Simulation summary

Q: What does HSE06+D3 give for a sheet of TlAu3O6 (C2/m, monoclinic) (number of layers: 1)?
A: The calculated smallest direct gap is 3.663 eV.

Task: estimate the r2SCAN result for Ti4InSiC2 (P-6m2, hexagonal).
Answer: calculated band gap 0.00 eV

Task: estimate the PBEsol result for a carbon-on-oxygen substitution in La2ZnO2 (I4/mmm, tetragonal) (substituted fraction x = 1/10).
Answer: density of states within about 0.4 eV of the Fermi level 0.419 states/eV per atom

Q: What does PBEsol+DMFT give for Mn3Co2Te6 (R-3, rhombohedral)?
A: The largest lasting moment of a d shell in the paramagnet is 3.294 μB and the largest instantaneous moment of a d shell is 3.488 μB.

Task: estimate the r2SCAN+rVV10 result for a sheet of ordered W0.5Mo0.5STe (Pm, monoclinic) (number of layers: 1) (remark: doubtful: it includes the strain energy of another functional's geometry).
Answer: formation energy -0.45 eV per atom

Task: estimate the TM result for a Hf5N4(10-11) slab (R-3m, rhombohedral) (t_film = 5.5 Å) (remark: doubtful: the cells may differ in a second way, such as a distortion that only some of them made, so their differences needn't come from the stated change).
Answer: density of states within about 0.2 eV of the Fermi level 0.580 states/eV per atom

Task: estimate the HSE06 result for La2Ir2Au (P2/m).
Answer: calculated band gap 0.00 eV

Task: estimate the MACE-MPA-0 (machine-learned potential) result for a MgPtIn(100) slab (I4mm, tetragonal) (t_film = 5.2 Å).
Answer: surface energy 1.08 J/m²

Task: estimate the LDA result for a SrLaCoH6(110) slab (F-43m, cubic) (t_film = 7.7 Å) (remark: doubtful).
Answer: magnetic moment 0.08 μB per atom

Q: What does vdW-DF3-opt1 give for Ag substituting for Cu in Ir4Cu (I4/m) (1 in 8) (remark: doubtful: it includes the strain energy of another functional's geometry)?
A: The substitution energy is 1.10 eV.

Task: estimate the HSE06 result for an indium-on-cadmium substitution in ordered Cd0.25Zn0.75S0.75Se0.25 (Pma2, orthorhombic) (substituted fraction x = 1/4).
Answer: calculated widest gap near the Fermi level 2.343 eV and calculated gap between filled and empty levels 0.000 eV

Q: What does HSE06 give for a sheet of ordered W0.5Mo0.5Se0.5Te1.5 (remark: doubtful)?
A: The electron affinity is 3.85 eV.

Task: estimate the HSE06 result for an YScPd2(110) slab (Fm-3m, cubic) (t_film = 7.1 Å).
Answer: calculated band gap 0.00 eV

Q: What does r2SCAN give for a HfZr2NbN4(11-20) slab (R-3m, rhombohedral) (t_film = 8.0 Å)?
A: The surface energy is 2.74 J/m².

Q: What does HSE06 give for an ordered ZnS0.6Se0.4(100) slab (Imm2, orthorhombic) (t_film = 7.7 Å)?
A: The ionization energy is 6.59 eV.

Task: estimate the EAM (force field) result for Ti2Pt3Cu3 (R32, rhombohedral).
Answer: elastic constant C44 50.38 GPa, Poisson's ratio (Hill average) 0.401, longitudinal speed of sound in a polycrystal 4.161 km/s, transverse speed of sound in a polycrystal 1.694 km/s and elastic Debye temperature 236.6 K

Task: estimate the PBEsol result for a Fe3Al2B2(100) slab (Cmmm, orthorhombic) (t_film = 5.8 Å).
Answer: mean distance to the nearest neighbour 2.093 Å

Q: What does MACE-MPA-0 (machine-learned potential) give for HfNiGe2 (Pmn21, orthorhombic)?
A: The lowest optical phonon at the zone centre (negative if imaginary) is 54.58 cm⁻¹.

Task: estimate the r2SCAN+rVV10 result for Ag2Cu3NiSn2 (Pmm2).
Answer: density of states within about 0.4 eV of the Fermi level 0.344 states/eV per atom

Q: What does r2SCAN give for Mn substituting for Ge (site 2 of 2) in Ge3N4 (P31c) (1 in 12)?
A: The lattice constant a is 8.244 Å, the lattice constant c is 5.941 Å, the mean distance from the doped site to its 4 nearest neighbours is 1.844 Å and the change in volume per atom is 0.380 %.

Q: What does PBEsol give for Na2ScSbSeS3 (Pm)?
A: The mean electronic relative permittivity is 8.383 and the long-wavelength refractive index (mean over directions) is 2.895.

Task: estimate the HSE06 result for Ni4Zn3Ge (I4/mmm, tetragonal).
Answer: calculated band gap 0.00 eV

Q: What does PBEsol+D3 give for Ca4H3F5 (P-43m, cubic) (remark: doubtful)?
A: The electron effective mass is 1.52 electron masses.

Task: estimate the HSE06 result for SrSn2O3 (Cmcm).
Answer: formation energy -1.84 eV per atom

Q: What does PBEsol give for a neutral Fe interstitial in EuFe4Sb12 (Im-3) (34-atom cell) (remark: not the ground state)?
A: The density of states within about 0.4 eV of the Fermi level is 0.799 states/eV per atom, the spin polarisation near the Fermi level is 28.83 %, the net spin moment of the cell is 17.87 μB and the largest spin moment on one atom is 6.827 μB.

Q: What does r2SCAN give for a Ti3MoIr(001) slab (Cmcm, orthorhombic) (t_film = 8.8 Å)?
A: The density of states within about 0.2 eV of the Fermi level is 0.824 states/eV per atom.

Task: estimate the PBEsol result for a Fe3Ni(010) slab (Immm, orthorhombic) (t_film = 9.8 Å).
Answer: work function 4.82 eV

Task: estimate the HISS result for an ordered In1.5Ga0.5NAs(010) slab (Cm, monoclinic) (t_film = 5.7 Å).
Answer: ionization energy 5.78 eV

Q: What does HSE06 give for the (0001) surface of Mg2PtSn (P63/mmc) (16.9 Å film) (remark: doubtful)?
A: The density of states within about 0.2 eV of the Fermi level is 0.260 states/eV per atom.

Task: estimate the r2SCAN result for Br substituting for Te in Ag2In2Se3Te (C2) (1 in 4).
Answer: substitution energy 0.26 eV

Q: What does r2SCAN give for ordered Cd0.25Hg0.5Zn0.25S (C2, monoclinic)?
A: The hole mass (harmonic mean over directions) is 0.230 m_e.

Task: estimate the rev-vdW-DF2 result for neutral interstitial nitrogen in Mg2YPd5 (I4/mmm, tetragonal) (relative to the pure elements, supercell of 32 atoms) (remark: doubtful: it includes the strain energy of another functional's geometry).
Answer: formation energy 0.88 eV